Calculated properties

orthorhombic AlIn2Pt2RhZr3 (Amm2, no. 38) by DFT (r2SCAN) → electric field gradient V_zz at Pt 35.6 ×10²¹ V/m², EFG asymmetry parameter η at the Pt site 0.31
AgAuSbTe3 (P21/m) by r2SCAN+rVV10 → electric field gradient V_zz at Au -25.1 ×10²¹ V/m², EFG asymmetry parameter η at the Au site 0.90, absolute value of the nuclear quadrupole coupling constant of gold 332 MHz, frequency of the uppermost Au NQR line 187 MHz
orthorhombic PtPdGe2 (Pmc21, no. 26) by DFT (r2SCAN) → electric field gradient V_zz at Pt 5.49 ×10²¹ V/m², EFG asymmetry parameter η at the Pt site 0.31
tetragonal AlPtIrMn (I-4m2, no. 119) by DFT (r2SCAN) → electric field gradient V_zz at Ir 15.8 ×10²¹ V/m², EFG asymmetry parameter η at the Ir site 0.00
monoclinic AuPd2Ca8 (Cm, no. 8) by DFT (r2SCAN) → electric field gradient V_zz at Au -7.20 ×10²¹ V/m², EFG asymmetry parameter η at the Au site 0.56
La2Au6In (P-3m1) by DFT (r2SCAN) → electric field gradient V_zz at Au -7.88 ×10²¹ V/m², EFG asymmetry parameter η at the Au site 0.10
cubic Ir2CdSe4 (Fd-3m, no. 227) by DFT (r2SCAN) → electric field gradient V_zz at Ir -11.8 ×10²¹ V/m², EFG asymmetry parameter η at the Ir site 0.00, absolute value of the nuclear quadrupole coupling constant of iridium 233 MHz, frequency of the uppermost Ir NQR line 117 MHz
tetragonal In3IrZr12 (P4/mmm, no. 123) by DFT (r2SCAN) → electric field gradient V_zz at Ir 7.45 ×10²¹ V/m², EFG asymmetry parameter η at the Ir site 0.00, absolute value of the nuclear quadrupole coupling constant of iridium 147 MHz, frequency of the uppermost Ir NQR line 73.5 MHz